We ran r2SCAN on La₃Ni₂B₂N₃ (I4/mmm) and found that its average linear thermal expansion coefficient at 100 K is 5.4 10⁻⁶/K, its average linear thermal expansion coefficient at 200 K is 8.8 10⁻⁶/K, its average linear thermal expansion coefficient at 300 K is 10.2 10⁻⁶/K, its average linear thermal expansion coefficient at 400 K is 10.8 10⁻⁶/K, its average linear thermal expansion coefficient at 500 K is 11.2 10⁻⁶/K and its average linear thermal expansion coefficient at 700 K is 11.5 10⁻⁶/K.